DFT results

DFT (r2SCAN) gives hexagonal GdC6 in #191 a shear modulus of 124 GPa and a tensile modulus of 307 GPa.

DFT (r2SCAN) gives monoclinic Mo2Nb2O11 in #12 an atomic volume of 16.3 Å^3/atom.